Simulation summary

crystal, system, theory, remark, result
"rearranged form of bare C54-TiSi2(001), after adsorbing 7.7 I per nm²", "reaction I(g) → I(surface), 1.57 nm² cell", r2SCAN+rVV10, "not checked against measurements; a rebuilt layer, which a real surface needn't reach", "integral reaction energy at this coverage, averaged from zero coverage -2.66 eV"
"initially bare Si0.5Ge0.5(100), with buckled dimers (p(2×2)), after adsorbing 9.8 Cl per nm²", "reaction 1/2 Cl2(g) → Cl(surface), 1.23 nm² cell", HSE06//r2SCAN+rVV10, "r2SCAN+rVV10 missed its lab check on metals; a rebuilt layer, which a real surface needn't reach; one random arrangement of the alloy", "integral reaction energy at this coverage, averaged from zero coverage -2.01 eV; interval-averaged reaction energy (coverage from 8.2/nm² to the current coverage) -1.51 eV"
hydroxylated MgO(111) with 6.6 of its 13.1 bridging OH groups per nm² replaced by F, "reaction OH(surface) + 1/2 F2(g) → F(surface) + 1/2 O2(g) + 1/2 H2(g), 0.92 nm² surface cell", rev-vdW-DF2//r2SCAN+rVV10, not checked against measurements, "integral reaction energy at this coverage, averaged from zero coverage -1.10 eV"
"Ge(100)-p(2×2) + 1.6 I/nm², adsorbed on the bare buckled-dimer surface", "reaction 1/2 I2(g) → I(surface), 1.28 nm² surface cell", HSE06//r2SCAN+rVV10, r2SCAN+rVV10 missed its lab check on metals, "integral reaction energy at this coverage, averaged from zero coverage -1.48 eV"
"initially bare α-MoO3(010), after replacing 3.1 O per nm² by S", "reaction O(surface) + 1/2 S2(g) → S(surface) + 1/2 O2(g), 1.29 nm² surface cell", HSE06//r2SCAN+rVV10, not checked against measurements; the slab may be too thin, "integral reaction energy at this coverage, averaged from zero coverage 1.61 eV"
"initially bare tetragonal SrTiO3(001), SrO-ended, after replacing 7.4 O per nm² by S", "reaction O(surface) + H2S(g) → S(surface) + H2O(g), 1.21 nm² cell", RPBE//r2SCAN+rVV10, "not checked against measurements; a rebuilt layer, which a real surface needn't reach", "integral reaction energy at this coverage, averaged from zero coverage -0.13 eV; interval-averaged reaction energy (coverage from 5.0/nm² to the current coverage) 0.79 eV"
"4H-SiC(000-1), with one H on each top C atom, after replacing 1.0 H per nm² by Br", "reaction H(surface) + 1/2 Br2(g) → Br(surface) + 1/2 H2(g), 0.98 nm² cell", r2SCAN+rVV10, this method missed its lab check on metals; on the hexagonally stacked one of this polytype's two terraces, "integral reaction energy at this coverage, averaged from zero coverage -0.05 eV"
"initially bare Ir(100), after adsorbing 13.6 O per nm²", "reaction O(g) → O(surface), 1.18 nm² cell", RPBE//r2SCAN+rVV10, r2SCAN+rVV10 missed its lab check, "integral reaction energy at this coverage, averaged from zero coverage -4.16 eV"
"initially bare rutile GeO2(110), after replacing 1.9 O per nm² by 2 Br each", "reaction O(surface) + Br2(g) → 2 Br(surface) + 1/2 O2(g), 1.07 nm² cell", HSE06//r2SCAN+rVV10, not checked against measurements; sensitive to the slab's thickness, "integral reaction energy at this coverage, averaged from zero coverage 0.63 eV"
"Si(111), with one OH on each top Si atom, after replacing 7.8 OH per nm² by Cl", "reaction OH(surface) + HCl(g) → Cl(surface) + H2O(g), 1.15 nm² cell", RPBE//r2SCAN+rVV10, r2SCAN+rVV10 missed its lab check on metals, "integral reaction energy at this coverage, averaged from zero coverage -0.08 eV; interval-averaged reaction energy (coverage from 5.2/nm² to the current coverage) -0.03 eV"
initially bare rutile SnO2(110) surface at HF coverage of 2.3 nm⁻², "reaction HF(g) → HF(surface, split or whole), 1.29 nm² surface cell", r2SCAN+rVV10, not checked against measurements; sensitive to the slab's thickness, "integral reaction energy at this coverage, averaged from zero coverage -2.29 eV; interval-averaged reaction energy (coverage from 1.6/nm² to the current coverage) -2.22 eV"
"W(110)-(2×1)-O (0.5 ML, threefold hollow sites) after adsorption of 14.2 F atoms/nm²", "reaction F(g) → F(surface), 1.13 nm² surface cell", r2SCAN+rVV10, "this method missed its lab check; a rebuilt layer, which a real surface needn't reach", "integral reaction energy at this coverage, averaged from zero coverage -4.49 eV"
clean Rh(111) surface after uptake of 5.4 Br atoms/nm², "reaction HBr(g) → Br(surface) + 1/2 H2(g), 0.75 nm² surface cell", RPBE//r2SCAN+rVV10, r2SCAN+rVV10 missed its lab check; r2SCAN+rVV10's magnetism here may be an artefact, "integral reaction energy at this coverage, averaged from zero coverage -1.01 eV"
"initially adsorbate-free β-Si3N4(0001) surface in a rearranged configuration, with N atoms replaced at an areal density of 2.7 nm⁻², each by 3 Br", "reaction N(surface) + 3 HBr(g) → 3 Br(surface) + NH3(g), 1.50 nm² surface cell", RPBE//r2SCAN+rVV10, "not checked against measurements; a rebuilt layer, which a real surface needn't reach; its edge-sharing tetrahedra may be unusually reactive", "integral reaction energy at this coverage, averaged from zero coverage -3.55 eV; interval-averaged reaction energy (coverage from 2.0/nm² to the current coverage) 3.38 eV"
clean Au(111) surface after uptake of 13.7 Cl atoms/nm², "reaction HCl(g) → Cl(surface) + 1/2 H2(g), 0.87 nm² surface cell", rev-vdW-DF2//r2SCAN+rVV10, "r2SCAN+rVV10 missed its lab check; a rebuilt layer, which a real surface needn't reach", "integral reaction energy at this coverage, averaged from zero coverage 0.13 eV"
"fluorinated anatase TiO2(001), with 4.7 terminal F per nm², after replacing 4.7 O per nm² by 2 F each", "reaction O(surface) + 2 HF(g) → 2 F(surface) + H2O(g), 1.28 nm² cell", RPBE//r2SCAN+rVV10, "not checked against measurements; a rebuilt layer, which a real surface needn't reach", "integral reaction energy at this coverage, averaged from zero coverage -0.87 eV; interval-averaged reaction energy (coverage from 3.1/nm² to the current coverage) -0.99 eV"
clean Ag(100) surface after uptake of 0.8 O atoms/nm², "reaction H2O(g) → O(surface) + H2(g), 1.33 nm² surface cell", rev-vdW-DF2//r2SCAN+rVV10, r2SCAN+rVV10 missed its lab check, "integral reaction energy at this coverage, averaged from zero coverage 1.63 eV"
"diamond(100)-(2×1), with one H on each dimer atom, after replacing 4.0 H per nm² by Br", "reaction H(surface) + 1/2 Br2(g) → Br(surface) + 1/2 H2(g), 1.01 nm² surface cell", rev-vdW-DF2//r2SCAN+rVV10, r2SCAN+rVV10 missed its lab check on metals, "integral reaction energy at this coverage, averaged from zero coverage 0.06 eV"
initially clean GaAs(110) after adsorption of 13.3 O atoms per nm², "reaction O(g) → O(surface), 1.35 nm² surface cell", HSE06//r2SCAN+rVV10, "r2SCAN+rVV10 missed its lab check on metals; a rebuilt layer, which a real surface needn't reach", "integral reaction energy at this coverage, averaged from zero coverage -5.07 eV"
clean Mo(211) surface after uptake of 12.4 Br atoms/nm², "reaction Br(g) → Br(surface), 0.97 nm² surface cell", RPBE//r2SCAN+rVV10, "r2SCAN+rVV10 missed its lab check; a rebuilt layer, which a real surface needn't reach; r2SCAN+rVV10's magnetism here may be an artefact", "integral reaction energy at this coverage, averaged from zero coverage -2.52 eV"
"initially bare InP(110), after adsorbing 4.1 O per nm²", "reaction O(g) → O(surface), 1.47 nm² cell", RPBE//r2SCAN+rVV10, "r2SCAN+rVV10 missed its lab check on metals; a rebuilt layer, which a real surface needn't reach", "integral reaction energy at this coverage, averaged from zero coverage -5.47 eV"
"(0001) surface of α-quartz SiO2 at 9.7 F nm⁻², after substitution of 4.2 O nm⁻² by 2 F apiece", "reaction O(surface) + 2 HF(g) → 2 F(surface) + H2O(g), 1.44 nm² surface cell", HSE06//r2SCAN+rVV10, not checked against measurements, "integral reaction energy at this coverage, averaged from zero coverage -0.71 eV; interval-averaged reaction energy (coverage from 2.8/nm² to the current coverage) -0.76 eV"
clean Ru(10-10) surface after uptake of 17.4 Cl atoms/nm², "reaction Cl(g) → Cl(surface), 0.92 nm² surface cell", RPBE//r2SCAN+rVV10, "r2SCAN+rVV10 missed its lab check; a rebuilt layer, which a real surface needn't reach; its electronic state is in doubt; r2SCAN+rVV10's magnetism here may be an artefact", "integral reaction energy at this coverage, averaged from zero coverage -2.28 eV"
clean Nb(110) surface after uptake of 9.8 N atoms/nm², "reaction NH3(g) → N(surface) + 3/2 H2(g), 0.92 nm² surface cell", r2SCAN+rVV10, "this method missed its lab check; a rebuilt layer, which a real surface needn't reach", "integral reaction energy at this coverage, averaged from zero coverage -1.91 eV"